[RPBE//r2SCAN+rVV10] Cl-covered Si(001)-2×1, reaction SiH4(g) + Cl* → SiH3* + HCl(g) (exchange with a surface group; the two bonds swap partners) at a surface Ge atom next to Si, 2.36 nm² cell (remark: not checked against measurements; a higher saddle may lie on the way; includes a rearrangement after desorption; other bonds change too; the saddle covers only a later part of the step): energetic span of the reaction path, desorption included (largest rise from any state to a later one) = 2.33 eV
[optB88-vdW//rev-vdW-DF2] an adlayer of NO on Mo(111), 1.2 nm² cell (remark: the surface itself rearranges): mean adsorption energy (per adsorbate, negative for favorable adsorption) at a surface density of 15.8 nm⁻² = -2.62 eV
[ωB97M(2)//PBE0-D3(BJ)] gas-phase reaction ZrCp2Cl2 + H2O → ZrCp2Cl(OH) + HCl (remark: not checked against measurements): enthalpy change of the reaction at 298 K = 50.5 kJ/mol
[DFT-PBEsol] Co_2/1T-SnS2 (monolayer), lowest form found, including any reaction with the surface (remark: the same calculation in r2SCAN+rVV10 missed its lab check; it reacts with the surface, and a lower structure may well be missing): island binding energy per atom with respect to well-separated adatoms (> 0 if bound) = 0.35 eV, E/atom above the bulk metal = 0.37 eV, cohesive energy per atom of the adsorbed cluster, including its bonding to the surface, vs. free atoms (positive = bound) = 5.45 eV
[DFT-r2SCAN] glassy InGaZnO4, Zn atom (with a share of the trapped electrons; neighbours O at 1.94, 2.00 and 2.36 Å; nearest metal Ga at 2.42 Å; 1.54 Å from the defect) at an O vacancy (charge 0; the missing O was bonded to 1 Ga and 3 Zn; nearest metals Ga at 1.5 Å, Zn at 1.5 Å, Zn at 2.6 Å, Zn at 2.7 Å and Ga at 3.6 Å) (remark: a learned potential made the glass): change in s-orbital occupation in the atomic sphere relative to the same atom in the defect-free structure = 0.08
[DFT-r2SCAN] Cu (Fm-3m), F trapped at a vacancy, F next to 12 Cu, including the vacancy's formation, F taken from HF with release of H2 (remark: not checked against measurements): solution energy E_sol excluding zero-point energy = 2.09 eV
[r2SCAN+rVV10] perovskite SrSnO3, (001) film at -1% biaxial strain, space group P21/m (remark: not checked against measurements): Sn effective coordination number = 6, maximum deviation of tin from its ideal crystallographic position = 0.00 Å, maximum deviation of oxygen from its ideal crystallographic position = 0.42 Å
[CCSD(T)//ωB97X-D3(BJ)] the gas-phase dissociation AlMe2Br → AlMeBr + CH3 (remark: not checked against measurements): dissociation energy at 0 K = 3.52 eV
[RPBE on r2SCAN geometries] hexagonal Ti3SiC2 (P6_3/mmc, No. 194), Co diffusing by the vacancy mechanism, on Si's site, paired with a vacancy of Si (remark: the same calculation in r2SCAN missed its lab check; a lower path may be missing; diffusion in real samples may be far faster): Ea for diffusion, equilibrium cv, vs. bulk Si = 2.64 eV
[HSE06 (relaxed in HSE06) + transition-state theory with r2SCAN prefactors] V_O in a-Ga-Zn-O (Ga:Zn = 1:2), 156-atom sample no. 5 (remark: a learned potential made the glass; not checked against measurements): common logarithm of the defect's diffusion coefficient in cm² s⁻¹, charge state +2, 100 °C = -21.5, common logarithm of the defect's diffusion coefficient in cm² s⁻¹, charge state +2, 200 °C = -16.9, common logarithm of the defect's diffusion coefficient in cm² s⁻¹, charge state +2, 300 °C = -13.8, common logarithm of the defect's diffusion coefficient in cm² s⁻¹, charge state +2, 400 °C = -11.7
[r2SCAN-D4//ωB97X-D3(BJ)] the gas-phase dissociation CH3C≡CH → CH3CC + H, parent molecule: propyne (remark: not checked against measurements): dissociation energy at 0 K = 5.56 eV
[rev-vdW-DF2] one Pt atom filling a monovacancy 0.7 Å beneath the Ru(10-10) surface (remark: this method missed its lab check on pure metals): reaction energy ΔE for host + Pt(s) → Pt-substituted host + Ru(s) = -0.40 eV, segregation energy E_seg with respect to the same type of site at a depth of 4.6 Å (negative if this site is favoured) = -0.34 eV